Calculated properties

crystal, space group, system, method, remark, result
the gas-phase dissociation SiCl2(NiPr2)⁺ → SiCl2 + NiPr2⁺ (rearranged), -, -, ωB97M-V//ωB97X-D3(BJ), not checked against measurements, 0 K dissociation energy 0.35 eV
Al3Pt2, P-3m1, "O_{i}–V_{Al}, vacancy on Al Wyckoff site 2d", PBEsol + defect scattering theory, "not checked against measurements; only metastable, as the same atoms are lower as a pair", isotropic average of the dilute-limit defect resistivity per at.% 30.6 μΩ cm per at.%
RuSi, Pm-3m, "W_{Ru}, chemical-potential range limited by precipitation of the pure elements or by vacancies forming spontaneously, without other compounds as competing phases", PBEsol on r²SCAN geometries, not checked against measurements; may not be converged with the cell's size, dissolution energy of W from bulk W (Ru-rich) 0.89 eV; dissolution energy of W from bulk W (Si-rich) -0.03 eV
reaction Ni(tmeda)Cl2* → NiCl2* + tmeda* on Ni/Si-terminated NiSi(111) precovered with 5.2 Cl per nm², -, "1.54 nm² cell, tmeda: tetramethylethylenediamine", optB88-vdW//rev-vdW-DF2, "the same calculation in rev-vdW-DF2 missed its lab check on clean surfaces' barriers; the layer rearranges into a higher form than its reference, and a lower one may exist; the search may have missed a lower arrangement of the layer; the path may rise further; only an estimate, as no saddle converged", "intrinsic activation energy of the surface step, from the adsorbed reactant 0.17 eV"
H interstitial near the Si(001) interface with HfO2, -, "depth 7.9 Å into Si measured from interface 2, the lower Si(001) face facing HfO2, 2 Si bonding partners at charge +1, 1 Si at charge -1", hybrid DFT (HSE06), one site in one model, "d(H–Si), shortest bond of the H atom, q = 0 1.626 angstrom; highest Hirshfeld atomic spin density, on Si, q = 0 0.19 μB"
Mo, Im-3m, "W_Mo–F_Mo pair (with F off-center), 108-site cell, d_pair = 4.58 Å, site-to-site distance 4.46 Å, 1 host neighbor in common, CN(F–Mo) = 5", DFT (r2SCAN), this method missed its lab check on indium's pairs in Cu and Ag; may include binding to the vacancy beside F, "E_bind (> 0 attractive, < 0 repulsive) 0.007 eV"
silver at the coincidence-lattice interface of ruthenium (0001) with the titanium-terminated (111) face of TiN, -, "most compressed Ru site, solute density 1/1.01 nm⁻², coincidence cell 16:13, twist 13.9°, ε(TiN) = 0.3%, 0.3%", DFT (r2SCAN), "not checked against measurements; an idealized interface, with no sites tried inside the TiN", segregation energy ΔE_seg from a bulk Ru substitutional site (negative if bound) -0.16 eV
o-Hf0.5Zr0.5O2(100)/a-SiO2 heterostructure, -, Si atom (bonded to 4 O at 1.56 to 1.87 Å; 1.6 Å from the defect's centre; 4.6 Å into the amorphous SiO2 from the interface) at an O vacancy (charge +2; 5.7 Å into the amorphous SiO2 from the interface) in a stack, PBEsol ΔSCF on HSE06 geometries, atoms' shifts narrowly missed their lab check; one small model of the interface; the alloy is an ordered stand-in; includes a wider rearrangement of the stack; the frozen core made Si's shifts 12% too large in test molecules, "ΔBE (Si 2p, same atom, with defect minus without) 1.76 eV; initial-state Si 2p binding energy shift relative to the same atom in the defect-free structure 1.90 eV; final-state contribution to the Si 2p core-level shift relative to the same atom without the defect -0.14 eV"
"indium zinc oxide (amorphous, 1 In per 2 Zn)", -, "O atom (bonded to 2 In and 2 Zn at 1.92 to 2.18 Å), quenched structure 6, no defects", r²SCAN with semicore states, "such values missed their lab check; a learned potential made the glass; the sign means little, as η is near 1", ¹⁷O quadrupole coupling constant (C_Q) -1.24 MHz
bare (0001) β-Si3N4, -, "N atom (in C2H6N; bonded to 2 C, and to Si of the surface) of reacted Ti(NMe2)4 (split into C6H18N3Ti (on N and Si) and C2H6N (on Si)), adsorbate coverage of 0.67 per nm²", r²SCAN on r²SCAN+rVV10 geometries, "the surface is metastable, as it has a lower form; other products may be lower", "N Bader charge (ground state) -1.52 e; Bader charge on core-ionised N, counting the hole's positive charge -1.32 e; core-hole-induced increase in the adsorbate's Bader electron count (overestimates CT) 0.21"
α-quartz-type SiO2(10-10) with a vicinal silanol density of 7.6 per nm², -, "surface Si atom (bonded to 3 O, and to O of the adsorbate; 1.4 Å below the adsorbate-free surface's top heavy atom) beside reacted atomic O (turned into HO2 (with OH from the slab, on Si)), adsorbate coverage of 0.76 per nm²", r²SCAN ΔSCF on r²SCAN+rVV10 geometries, "its lab check passed, but had no case like this; other products may be lower", "Si 2p3/2 binding energy (referenced to the vacuum level of the adsorbate-free surface, calibrated to one measured line) 108.87 eV; ΔEB(Si 2p3/2) relative to the substrate line 0.08 eV; Si 2p3/2 core-level shift excluding final-state screening, relative to the same line of the substrate -0.02 eV; final-state relaxation term in BE(Si 2p3/2) − BE(substrate Si 2p3/2) 0.10 eV"
ordered Hf0.5Zr0.5O2, Pc, "Si_{Hf}–O_{i}, polar orthorhombic phase, Hf and Zr in alternate (001) planes, charge +2, at a 4-fold site of O, C1 symmetry, local vibrational mode: the 5th highest of 5, mainly a stretch of O-Si", DFT (r2SCAN), may lie within the host's longitudinal optical band, "modal KE fraction (O neighbour, 1.65 Å from defect Si) 0.41; modal KE fraction (O neighbour, 1.63 Å from defect Si) 0.27; KE(defect Si)/KE(mode) 0.12; modal KE fraction (O neighbour, 1.64 Å from defect Si) 0.11"
gaseous Hf(NMe2)(OMe), -, name: (dimethylamido)(methoxo)hafnium, G0W0@ωB97X-D3(BJ)//ωB97X-D3(BJ), not checked against measurements, "BE of occupied level 13 (levels counted from the highest, degeneracies grouped) 22.0 eV; BE of occupied level 14 (levels counted from the highest, degeneracies grouped) 23.0 eV; BE of occupied level 15 (levels counted from the highest, degeneracies grouped) 27.3 eV; BE of occupied level 16 (levels counted from the highest, degeneracies grouped) 30.1 eV"
amorphous indium gallium zinc oxide with an atomic ratio of In:Ga:Zn = 5:1:3, -, "O atom (bonded to 2 In and 2 Zn; 3.07 Å from the defect) at an O vacancy (charge 0; the missing O was bonded to 2 In and 2 Zn; nearest metals Zn at 1.5 Å, In at 1.9 Å, In at 2.0 Å, Zn at 2.9 Å and Zn at 3.5 Å)", LAK on r²SCAN geometries, such values missed their lab check; a learned potential made the glass; the structure isn't a minimum in HSE06, ¹⁷O quadrupole coupling constant (C_Q) 4.02 MHz
DMATMS on bare TiC(100), -, 0.82 intact molecules per nm², rev-vdW-DF2, the same calculation in r2SCAN+rVV10 missed its lab check, "adsorption energy, defined as E(adsorbate/surface) − E(surface) − E(free adsorbate) -0.95 eV"
unfunctionalized NiAl(110), -, "ordered monolayer of the thiol C6HF5S (R-SH → RS* + ½ H2, R = pentafluorophenyl), surface density 4.33 molecules per nm², 2 in each cell", rev-vdW-DF2, this kind of calculation missed its lab check; such tilts were far too large, average inclination of the tails to the substrate normal 3.5 degrees